DFT results

r2SCAN meta-GGA run on Mg4IrPd3 [P4/mmm] finished: bulk modulus = 116 GPa